{"compound": "Ge5Te6", "space_group": "#164", "system": "temperature: 300, grain: 20", "method": "r²SCAN+rVV10", "remark": "without scattering by electrons; metallic, and in good metals electrons carry most of the heat; the lattice part leaves out scattering by electrons, so may be too high", "isotropic average of the lattice thermal conductivity tensor at 300 K without isotopic disorder (phonon Boltzmann equation, r2SCAN meta-GGA) [W/m·K]": 1.74}
{"compound": "InScS3", "space_group": "#70", "system": "temperature: 300", "method": "r²SCAN+rVV10", "isotropic average of the lattice thermal conductivity tensor at 300 K without isotopic disorder (phonon Boltzmann equation, r2SCAN meta-GGA) [W/m·K]": 2.07, "fractional four-phonon contribution to the inverse lifetime of heat-carrying phonons at 300 K from Boltzmann transport theory at the r2SCAN level [%]": 8.2, "κ-weighted median phonon MFP (r2SCAN, BTE, 300 K) [nm]": 33.8}
{"compound": "Bi4Te5S", "space_group": "#166", "system": "temperature: 300", "method": "r²SCAN+rVV10", "isotropic average of the lattice thermal conductivity tensor at 300 K without isotopic disorder (phonon Boltzmann equation, r2SCAN meta-GGA) [W/m·K]": 1.49, "fractional four-phonon contribution to the inverse lifetime of heat-carrying phonons at 300 K from Boltzmann transport theory at the r2SCAN level [%]": 10.1, "κ-weighted median phonon MFP (r2SCAN, BTE, 300 K) [nm]": 24.3}
{"compound": "NbMg2N3", "space_group": "#14", "system": "temperature: 300", "method": "r²SCAN", "isotropic average of the lattice thermal conductivity tensor at 300 K without isotopic disorder (phonon Boltzmann equation, r2SCAN meta-GGA) [W/m·K]": 5.65, "fractional four-phonon contribution to the inverse lifetime of heat-carrying phonons at 300 K from Boltzmann transport theory at the r2SCAN level [%]": 8.1, "κ-weighted median phonon MFP (r2SCAN, BTE, 300 K) [nm]": 49.8}